DFT results

Within r2SCAN, Zn₃IrLa₄ (space group P4/mmm) is found to have a mean atomic volume of 25.4 A^3/atom.
Within HSE06, ordered Pd₅Mg₀.₅Zn₀.₅ (space group C2/m) is found to have a mean atomic volume of 14.9 A^3/atom.
Within HSE06, GaMg₂La₃ (space group P3̄m1) (lattice parameters set to La₃In₂Ga values) (remark: without LO-TO splitting) is found to have an ω_max(Γ) of 207 cm-1.
BiHgNa₂ (space group Cmcm) (lattice parameters set to Na₂AuBi values) was studied in HISS, where its calculated bandgap energy equals 0.00 eV.